{"formula": "gas-phase ligand-exchange reaction RhCl(PF3)2 + SiH2I2 → RhI(PF3)2 + SiH2ClI", "xc": "transition-state theory with Eckart tunneling on r2SCAN-D4//ωB97X-D3(BJ)", "remark": "not checked against measurements; overstated, as the saddle lies below the reactants", "decadic logarithm of the reaction rate constant in cm³ per molecule per second at 100 °C in the high-pressure limit": -9.8, "decadic logarithm of the reaction rate constant in cm³ per molecule per second at 200 °C in the high-pressure limit": -10.4, "decadic logarithm of the reaction rate constant in cm³ per molecule per second at 300 °C in the high-pressure limit": -11.4, "decadic logarithm of the reaction rate constant in cm³ per molecule per second at 400 °C in the high-pressure limit": -12.1}
{"formula": "gas-phase oxygen transfer Ir(Me-amd)(CO)2 + N2O → IrO(Me-amd)(CO)2 + N2", "case": "Me-amd: N,N'-dimethylacetamidinate", "xc": "transition-state theory with Eckart tunneling on PBE0-D3(BJ)//ωB97X-D3(BJ)", "remark": "the same calculation in ωB97M-V missed its lab check on rates; spin-contaminated; a far lower saddle may exist", "decadic logarithm of the reaction rate constant in cm³ per molecule per second at 100 °C in the high-pressure limit": -37.8, "decadic logarithm of the reaction rate constant in cm³ per molecule per second at 200 °C in the high-pressure limit": -32.6, "decadic logarithm of the reaction rate constant in cm³ per molecule per second at 300 °C in the high-pressure limit": -29.3, "decadic logarithm of the reaction rate constant in cm³ per molecule per second at 400 °C in the high-pressure limit": -26.9}